Within HSE, the (10-10) surface of Hf2AlB6 (space group P6/mmm) (9.2 Å film) is found to have a calculated band gap of 0.00 eV.
monoclinic Cr2Nb2V2Ti (space group C2/m) was studied in mBEEF (remark: doubtful: it includes the strain energy of another functional's geometry), where its mixing energy relative to Ti3Nb2Cr2 and V3Nb2Cr2 in the C2/m structure equals -10.96 meV per atom.
Within GGA-PBEsol, a neutral Co vacancy (site 1 of 2) in SrCo4O8 (space group R-3m) (26-atom cell) is found to have a density of states N(E) averaged over approximately E_F ± 0.4 eV of 0.706 states/eV per atom, a near-E_F spin polarization of -55.22 %, a total spin magnetic moment of the cell of 6.999 Bohr magnetons and a largest local magnetic moment (spin contribution) of 0.922 Bohr magnetons.
a monoclinic SnAuSbTe3(0 1 0) slab (space group P21/m) (8.6 Å film) was studied in WC (remark: doubtful: it includes the strain energy of another functional's geometry), where its γ_surf equals 0.29 J/m2.